{"formula": "CuIn3P2Te2", "sg": "P-4m2", "xc": "r²SCAN+rVV10", "energy of formation [eV/atom]": -0.33}